First-principles data

monoclinic Co₃ScAs₂ (C2/m) | r²SCAN | minimum cobalt–arsenic bond distance d_min 2.22 angstrom | minimum scandium–arsenic bond distance d_min 2.80 angstrom | minimum scandium–cobalt bond distance d_min 2.83 angstrom
orthorhombic Zr₃BN (Cmcm) | r²SCAN | minimum zirconium–nitrogen bond distance d_min 2.25 angstrom | minimum zirconium–boron bond distance d_min 2.43 angstrom